DFT results

Compound & Symmetry & Method & G_VRH [GPa] & VRH Young's modulus [GPa] & c11 [GPa] & c12 [GPa] & c13 [GPa] & c33 [GPa] \\
\hline
Sr4AsBiO & I4mm, No. 107 & MACE-MPA-0+D3(BJ) (machine-learned potential) & 26.02 & 65.11 & 80.91 & 31.12 & 21.94 & 80.79 \\
ZrHf2B6 (zirconium hafnium boride) & P6/mmm, No. 191 & PET-OMat-S (machine-learned potential) & 232.9 & 525.9 & 561.6 & 36.44 & 127.3 & 423.1 \\